First-principles data

| compound | symmetry | case | functional | remark | result | observed |
|---|---|---|---|---|---|---|
| Ba3CrN3 | P63/m | - | r²SCAN | - | ρ_calc 5.11 g/cc; energy above the convex hull of competing phases -44 meV/atom; cohesive energy per atom 4.36 eV atom⁻¹ | - |
| BaTeO4 | Pbcn | - | r²SCAN | - | magnetic moment per atom 0.00 μB/atom | - |
| monoclinic Sr2SiS4 | P21, no. 4 | - | r2SCAN+rVV10 | - | ρ_calc 3.26 g/cc; energy above the convex hull of competing phases -65 meV/atom; cohesive energy per atom 4.83 eV atom⁻¹ | Sr2SiS4 (monoclinic, P21/m): density 3.23 g/cm³ (X-ray density) |
| Ni2TiSi | P63/mmc | (10-12) surface, no spin | r²SCAN | - | E_surf 2.46 J m-2 | - |
| FeAsSe | P21/c | - | Boltzmann equation in r2SCAN+rVV10 | - | coherence fraction κC/(κP + κC) at 300 K from r2SCAN BTE calculations 0.59 %; highest-to-lowest directional ratio of lattice thermal conductivity κl at 300 K obtained by solving the BTE with r2SCAN force constants 1.12; lowest principal lattice thermal conductivity at 300 K from the phonon Boltzmann equation with r2SCAN force constants 25.38 W m-1 K-1; average phonon broadening relative to mode frequency at 300 K from the BTE with the r2SCAN functional 0.24 %; r²SCAN+rVV10 κl,avg at T = 300 K 27.0 W m-1 K-1 | - |
| orthorhombic ZrNb2C3 | Immm, no. 71 | (1 0 3) face | r²SCAN | - | E_surf 1.59 J m-2 | - |
| rhombohedral ordered PrTe0.5S0.5 | R3m, no. 160 | - | r2SCAN+rVV10 | - | shear modulus G 42 GPa; Young's modulus E 106 GPa | - |
| trigonal Ca2VO3 | P-3m1, no. 164 | - | r2SCAN+DMFT at 600 K with no U on the anions | - | DMFT absorption onset (α = 5 μm⁻¹) in the insulating state 3.2 eV; share of incident solar energy absorbed by a 200 nm thin film in DMFT 6.8 %; DMFT absorption coefficient at 633 nm 0.0 per μm; 633 nm optical reflectivity within DMFT 13 %; PM-state gap in the DMFT optical-response calculation 2.2 eV | - |
| trigonal NiTiTeO6 | P-31c, no. 163 | (0001) face | r2SCAN+U | - | ionization energy 7.26 eV | - |
| V8Ni | I4/mmm | - | r²SCAN | - | cell volume per atom 12.9 Å³ per atom | - |
| orthorhombic KPd2Pb | Pmmn, no. 59 | - | r²SCAN | - | √⟨v_F²⟩ 6.97 10⁵ m/s; a-axis plasma energy ħω_p 6.12 eV; plasma frequency along the b axis 3.93 eV; intraband plasma frequency for c-axis polarisation 1.25 eV | - |
| cubic ordered GaAs0.875P0.125 | F-43m, no. 216 | - | phonons at Γ and the response to a field (r2SCAN) | - | relative permittivity εr (static, AMSET input) 13.2; ħω_po 37 meV | - |
| rhombohedral ordered Mg0.5Zn0.5TiO3 | R3, no. 146 | - | HSE06 | - | theoretical E_gap 4.98 eV | - |
| trigonal CaMg2As2 | P-3m1, no. 164 | - | HSE06 | - | theoretical E_gap 1.91 eV | - |
| tetragonal MnCoAl2 | I4/mmm, no. 139 | double counting: fixed, bands: r2scan, kelvin: 600, wavelength: 5000 | r2SCAN+DMFT at 600 K with a fixed double counting | - | theoretical paramagnetic-state gap in the dynamical mean-field theory calculation of optical properties 0.0 eV; 5000 nm optical reflectivity within DMFT 86 %; DMFT absorption coefficient at 5000 nm 29.9 per μm; DMFT optical spectral weight below 0.5 eV relative to band theory 63 %; DMFT solar absorptance of a flat surface 47.6 %; T_vis of a 10 nm metal film from DMFT 32 % | - |
| hexagonal Nb3C | P6322, no. 182 | - | r²SCAN | - | √⟨v_F²⟩ 3.40 10⁵ m/s | - |
| Mg2ZrIn3 | P4/mmm | - | r²SCAN | - | magnetic moment per atom 0.00 μB/atom | - |
| RhTe6Cl3 | R-3c | - | HSE06+D3 | - | ΔEf -0.47 eV atom⁻¹ | - |
| orthorhombic Mo12NiSi3 | Pmmm, no. 47 | - | r²SCAN | - | ρ_calc 9.26 g/cc; energy above the convex hull of competing phases 18 meV/atom; cohesive energy per atom 5.63 eV atom⁻¹; DOS at the Fermi level 0.45 per eV per atom | - |
| tetragonal GaCrTeO6 | P42nm, no. 102 | gap: HSE06, wavelength: 589, thickness: 500 | r2SCAN+U with independent particles and HSE06's gap, where absorption reaches 1 per μm | by direct transitions alone, 0.70 eV above the indirect gap | threshold energy hν for an absorption coefficient of 1 per micron 4.27 eV | - |
| hexagonal Sm3WO6(BO3) | P63, no. 173 | - | r2SCAN, static, by perturbation theory | - | static SHG d_max (parallel polarizations) 1.15 pm/V; powder-averaged static SHG coefficient 0.52 pm/V | - |
| FeCrTeO6 | P42nm | temperature: 300, mass of: Te, mass: 54.0 | Boltzmann equation in r2SCAN+U, with Te's mass set to 54 | without scattering by spins | κ_lat,b(300 K) from r²SCAN+U BTE calculations with the mass of one atomic species changed 24.98 W m-1 K-1; r²SCAN+U Boltzmann transport lattice thermal conductivity κ_lat along c at 300 K with one element assigned a different mass 30.62 W m-1 K-1 | - |
| sulvanite-type Cu3NbTe4 | - | - | strained cells' levels (r2SCAN, without spin-orbit coupling) | - | electron deformation potential 2.0 eV | - |
| rhombohedral arsenic | - | - | Meep, on r2SCAN+rVV10 | - | wire-grid extinction ratio (ER) at λ = 248 nm 26.8 dB; transmission of the wire grid at 248 nm 53 % | - |